DFT results

compound	system	method	remark	Ga 1s binding energy shift without final-state effects, relative to the Ga average in the defect-free film [eV]	Ga 1s BE shift (initial state only, same atom, defective minus pristine) [eV]
a-In–Ga–Zn–O with cation ratio In:Ga:Zn = 1:4:1	Ga atom (neighbours O at 1.93, 1.95, 1.98 and 2.02 Å; H at 1.56 Å; nearest metal Ga at 3.01 Å; 1.56 Å from the defect) at interstitial H (charge -1; as H on metal; nearest metals Ga at 1.6 Å, Zn at 2.5 Å, Ga at 2.7 Å, In at 2.9 Å and In at 3.3 Å)	r²SCAN	not checked against measurements; a learned potential made the glass; usually not the lowest form at this charge; without the cell's charged background, about 0.2 eV higher per unit of positive charge; with the core hole its sign may differ	-0.19	-0.76
low-density non-crystalline InGaZnO$_{4}$ (mass density 5.24 g/cm³)	Ga atom (bonded to 4 O; 3.94 Å from the defect) (the lower in shift of 2 such) at interstitial H (charge +1; as a hydroxyl; nearest metals Zn at 2.7 Å, Zn at 2.7 Å, Zn at 2.7 Å, Zn at 3.5 Å and In at 3.8 Å)	r²SCAN	not checked against measurements; a learned potential made the glass; without the cell's charged background, about 0.2 eV higher per unit of positive charge; with the core hole its sign may differ	-0.17	-0.07
amorphous Ga2O3	Ga atom (bonded to 5 O; to 4 O without the defect; 3.81 Å from the defect) at an O vacancy (charge 0; the missing O was bonded to 2 Ga; nearest metals Ga at 1.3 Å, Ga at 1.6 Å, Ga at 3.0 Å, Ga at 3.5 Å and Ga at 3.7 Å)	r²SCAN	not checked against measurements; a learned potential made the glass; includes a lasting rearrangement of the glass; with the core hole its sign may differ	-0.32	0.04
a-In–Ga–Zn–O with cation ratio In:Ga:Zn = 2:1:2	Ga atom (bonded to 5 O; 3.64 Å from the defect) at an O vacancy (charge 0; the missing O was bonded to 1 In, 1 Ga and 2 Zn; nearest metals Zn at 1.6 Å, Ga at 1.8 Å, Zn at 1.8 Å, In at 2.9 Å and Zn at 3.4 Å)	r²SCAN	not checked against measurements; a learned potential made the glass; with the core hole its sign may differ	0.29	0.04
a-In–Ga–Zn–O with cation ratio In:Ga:Zn = 1:3:2	Ga atom (neighbours O at 1.85, 1.88 and 1.89 Å; H at 1.58 Å; nearest metal Zn at 2.91 Å; 1.58 Å from the defect) at interstitial H (charge -1; as H on metal; nearest metals Ga at 1.6 Å, Ga at 2.5 Å, Zn at 2.8 Å, Zn at 2.9 Å and Zn at 3.4 Å)	r²SCAN	not checked against measurements; a learned potential made the glass; usually not the lowest form at this charge; includes a lasting rearrangement of the glass; without the cell's charged background, about 0.2 eV higher per unit of positive charge; with the core hole its sign may differ	-0.36	-0.58
amorphous In-Ga-Zn oxide (In:Ga:Zn = 1:1:2)	Ga atom (bonded to 4 O; 3.07 Å from the defect) at interstitial H (charge -1; as a hydroxyl; nearest metals Zn at 2.3 Å, In at 2.5 Å, In at 2.8 Å, Zn at 2.8 Å and Ga at 3.1 Å)	r²SCAN	not checked against measurements; a learned potential made the glass; it may ionize in a larger cell; metals trap two of the electrons, and in HSE06 such forms are almost never as stable as charge +1; includes a lasting rearrangement of the glass; without the cell's charged background, about 0.2 eV higher per unit of positive charge; with the core hole its sign may differ	-0.19	0.05
amorphous In-Ga-O with In:Ga = 2:1	Ga atom (neighbours O at 1.90, 1.91, 1.97 and 2.02 Å; H at 1.72 Å; nearest metal Ga at 3.11 Å; 1.72 Å from the defect) at an O vacancy holding one H (charge +1; as H on metal; the missing O was bonded to 1 In and 2 Ga; nearest metals Ga at 2.1 Å, Ga at 2.5 Å, In at 3.1 Å, Ga at 3.2 Å and Ga at 3.6 Å)	r²SCAN	not checked against measurements; a learned potential made the glass; without the cell's charged background, about 0.2 eV higher per unit of positive charge; with the core hole its sign may differ	0.22	0.56
amorphous In-Ga-Zn oxide (In:Ga:Zn = 1:2:1)	Ga atom (bonded to 4 O; to 5 O without the defect; 2.38 Å from the defect) at an O vacancy (charge 0; the missing O was bonded to 3 Ga; nearest metals Ga at 1.6 Å, Ga at 1.8 Å, Ga at 2.4 Å, Zn at 2.7 Å and Ga at 3.5 Å)	r²SCAN	not checked against measurements; a learned potential made the glass; with the core hole its sign may differ	-0.04	0.16